Simulation summary

r²SCAN predicts that an excess hydrogen atom in a-Cu60Zr40 (in one cell, at the highest saddle of the easiest endless path, with nearby atoms Cu 1.67, Zr 2.07, Zr 2.14, Zr 2.33 Å away) (remark: a learned potential made the glass) has an imaginary vibrational frequency of H in the fixed host (lowest of three modes) of 353 cm⁻¹, a vibrational frequency of H in the fixed host (middle of three modes) of 987 cm⁻¹ and a vibrational frequency of H in the fixed host (highest of three modes) of 1319 cm⁻¹. r²SCAN gives an extra H atom in amorphous W4N (in one cell, at the highest saddle of the easiest endless path, with nearby atoms W 1.76, W 1.77, W 1.79 Å away) (remark: a learned potential made the glass) an imaginary vibrational frequency of H in the fixed host (lowest of three modes) of 805 cm⁻¹, a vibrational frequency of H in the fixed host (middle of three modes) of 1774 cm⁻¹ and a vibrational frequency of H in the fixed host (highest of three modes) of 2028 cm⁻¹.